{"compound": "CaLaCuSe2S(0 1 0) surface", "space_group": "Cmcm", "system": "Ca-terminated, with 2 Se beneath, from the bulk band edges", "method": "HSE06", "IP [eV]": 4.39}
{"compound": "mullite-type Bi2Ga4O9(1 0 0) surface", "system": "Bi-terminated, with GaO beneath, from the bulk band edges", "method": "HSE06", "IP [eV]": 5.98}
{"compound": "PtAs2(1 0 0) surface", "space_group": "Pa-3", "system": "As-terminated, with Pt beneath, from the bulk band edges", "method": "r²SCAN", "IP [eV]": 5.39}
{"compound": "α-MgH2(1 0 0) surface", "system": "H-terminated, with Mg beneath, from the bulk band edges", "method": "HSE06", "IP [eV]": 7.33}
{"compound": "Pb7SnTe8(1 0 0) surface", "space_group": "Fm-3m", "system": "Pb3SnTe4-terminated, with Pb4Te4 beneath, from the bulk band edges", "method": "r²SCAN+rVV10", "IP [eV]": 4.30}
{"compound": "SnS(0 1 0) surface", "space_group": "Cmcm", "system": "Sn-terminated, with S beneath, from the bulk band edges", "method": "r²SCAN+rVV10", "IP [eV]": 4.89, "expt.": "SnS (Pnma): ionisation energy 4.71 eV (single crystal, 300 K, XPS)"}
{"compound": "ordered Mg0.8Cd0.2S(10-10) surface", "space_group": "P3m1", "system": "Mg3Cd2S5-terminated, with Mg5S5 beneath, from the bulk band edges", "method": "r²SCAN", "IP [eV]": 6.26}
{"compound": "AlGeO3(10-10) surface", "space_group": "P-31m", "system": "AlO2-terminated, with Ge2O2 beneath, from the bulk band edges", "method": "r²SCAN", "IP [eV]": 6.94}
{"compound": "Ba4HfO6(01-12) surface", "space_group": "R-3c", "system": "O-terminated, with Ba and HfO beneath, from the bulk band edges", "method": "HSE06", "IP [eV]": 5.20}
{"compound": "Ag2Al2TeS3(2 0 -1) surface", "space_group": "C2", "system": "S-terminated, with Al beneath, from the bulk band edges", "method": "HSE06", "IP [eV]": 6.53}
{"compound": "Na2Ga2GeSe6", "space_group": "Fdd2", "system": "(100) surface, ending in Se over Ge, from the bulk band edges", "method": "r²SCAN+rVV10", "IP [eV]": 6.60}
{"compound": "TiV2O4(1 0 0) surface", "space_group": "Fd-3m", "system": "V2O4-terminated, with Ti beneath, from the bulk band edges", "method": "HSE06", "IP [eV]": 4.01}
{"compound": "LaAgW2O8(1 1 -1) surface", "space_group": "C2/m", "system": "O-terminated, with O beneath, from the bulk band edges", "method": "r²SCAN", "IP [eV]": 7.58}
{"compound": "Li2GeO3(1 1 0) surface", "space_group": "Cmc2_1", "system": "LiO-terminated, with LiGeO beneath, from the bulk band edges", "method": "r²SCAN", "IP [eV]": 6.70}
{"compound": "MgZnPtO4", "space_group": "Imma", "system": "(001) surface, ending in Pt2O4 over Zn, from the bulk band edges", "method": "HSE06", "IP [eV]": 6.76}
{"compound": "SbS2(3 1 0) surface", "space_group": "C2/m", "system": "S-terminated, with Sb beneath, from the bulk band edges", "method": "r²SCAN+rVV10", "IP [eV]": 5.45}
{"compound": "GaSbS3(0 0 1) surface", "space_group": "Pnma", "system": "S-terminated, with Sb beneath, from the bulk band edges", "method": "HSE06", "IP [eV]": 6.09}
{"compound": "YSc2In3Se6(1 3 1) surface", "space_group": "C2/m", "system": "terminated by 2 Se, with YSc2In3Se2 beneath, from the bulk band edges", "method": "r²SCAN+rVV10", "IP [eV]": 3.57}
{"compound": "CaPd3Ti4O12(3 1 0) surface", "space_group": "Im-3", "system": "terminated by 2 Pd (out of Pd2Ti2), with 3 O beneath, from the bulk band edges", "method": "r²SCAN", "IP [eV]": 5.46}
{"compound": "ZrGeO4(1 0 1) surface", "space_group": "I4_1/amd", "system": "Zr-terminated, with 2 O beneath, from the bulk band edges", "method": "HSE06", "IP [eV]": 7.47}
{"compound": "HfZrO4", "space_group": "I41md", "system": "(211) surface, ending in O over Hf, O, O and Hf, from the bulk band edges", "method": "r²SCAN", "IP [eV]": 7.08}
{"compound": "BiInO3(1 1 1) surface", "space_group": "C2/c", "system": "terminated by half a layer of O, with Bi beneath, from the bulk band edges", "method": "r²SCAN", "IP [eV]": 6.17}
{"compound": "Ag2Bi2Al2S3Cl8", "space_group": "P-62c", "system": "(0001) surface, ending in Cl over Al, from the bulk band edges", "method": "r²SCAN+rVV10", "IP [eV]": 6.89}
{"compound": "ordered ZnTe0.75Se0.25(1 1 0) surface", "space_group": "P-43m", "system": "Zn2TeSe-terminated, with Zn2Te2 beneath, from the bulk band edges", "method": "r²SCAN+rVV10", "IP [eV]": 5.44}
{"compound": "Nd(NH2SO3)3·2H2O", "space_group": "P-1", "system": "(01-1) surface, ending in O (out of HO) over H, H (out of HO) and HSO, from the bulk band edges", "method": "r²SCAN+rVV10", "remark": "4f levels left out", "IP [eV]": 8.11}
{"compound": "C16H20CoN14S2", "space_group": "P-1", "system": "(111) surface, ending in S (out of HNS) over CH, HN (out of HNS) and CH2, from the bulk band edges", "method": "HSE06", "IP [eV]": 6.55}
{"compound": "SrS", "space_group": "Pm-3m", "system": "(111) surface, ending in half a plane of S over Sr, from the bulk band edges", "method": "HSE06", "IP [eV]": 4.82}
{"compound": "Sr2ZrTe4", "space_group": "Pbam", "system": "(011) surface, ending in Te over Sr, from the bulk band edges", "method": "r²SCAN+rVV10", "IP [eV]": 4.43}
{"compound": "RuIn3(0 0 1) surface", "space_group": "P4_2/mnm", "system": "terminated by half a layer of In, with In beneath, from the bulk band edges", "method": "r²SCAN", "IP [eV]": 4.05}
{"compound": "Mg5SeS4", "space_group": "I4/mmm", "system": "(001) surface, ending in MgSe over MgS, from the bulk band edges", "method": "r²SCAN", "IP [eV]": 5.82}
{"compound": "SrZn(CO3)2(01-12) surface", "space_group": "R-3", "system": "terminated by half a layer of O, with C, O, half a layer of O and SrZn beneath, from the bulk band edges", "method": "HSE06", "IP [eV]": 8.13}
{"compound": "K2Na(CO3)(HCO3)·2H2O", "space_group": "Pnma", "system": "(001) surface, ending in H over 2 O, from the bulk band edges", "method": "HSE06", "IP [eV]": 7.29}